Simulation summary

With PBE+D3(BJ), we obtain for hexagonal ZnSiN2 (space group P-6m2) a mean atomic volume of 11.5 A^3/atom.